DFT results

[r2SCAN meta-GGA] NiRhVZn (P4mm, No. 99), (110) slab, 3.8 Å film: electron work function = 4.53 eV
[r2SCAN+SOC] W2PtPd3 (Pmm2), (110) surface, 4.5 Å film: electron work function = 5.02 eV
[HSE06 hybrid DFT] GaIrV, (10-10)-oriented film, about 12 Å thick (on the ordered crystal's own axes), with Si for the outermost Ga (remark: doubtful): electron work function = 4.31 eV
[r2SCAN meta-GGA] Pd2PtSe3Te3 (P3m1, No. 156), (11-20) slab, 3.9 Å film: electron work function = 4.75 eV
[r2SCAN+SOC] L12 AuCu3, (311) slab, 6.7 Å film: electron work function = 4.56 eV
[r2SCAN meta-GGA] Cu2LaP2 (P-3m1, No. 164), (11-20) slab, 7.9 Å film: electron work function = 3.91 eV
[DFT-LDA] PtAg3 (C2/m), (010) surface, 8.5 Å film: electron work function = 4.76 eV
[DFT (PBEsol)] YZn6Zr5 (Immm, No. 71), (001) slab, 21.2 Å film: electron work function = 4.20 eV
[DFT-LDA] CMo2NTi2 (Imm2, No. 44), (010) slab, 4.2 Å film: electron work function = 4.17 eV
[DFT (PBEsol)] C2NbTa (R3m, No. 160), (11-20) slab, 9.3 Å film: electron work function = 3.97 eV
[SOGGA] RuCu (P-6m2), (11-20) surface, 5.2 Å film: electron work function = 4.40 eV
[HSE06 hybrid DFT] NTa2 (P-31m, No. 162), (10-11) slab, 13.4 Å film: electron work function = 3.56 eV
[DFT (PBEsol)] GaGeY (P3m1, No. 156), (11-20) slab, 8.2 Å film: electron work function = 4.13 eV
[optPBE-vdW] Ag2Au8Cr (P-1, No. 2), (001) slab, 22.7 Å film (remark: not the ground state): electron work function = 5.05 eV
[HSE06 hybrid DFT] CuInSn2 (P4/mmm, No. 123), (110) slab, 4.5 Å film: electron work function = 4.45 eV
[HISS] AuSn (Pnma, No. 62), (100) slab, 17.3 Å film: electron work function = 4.40 eV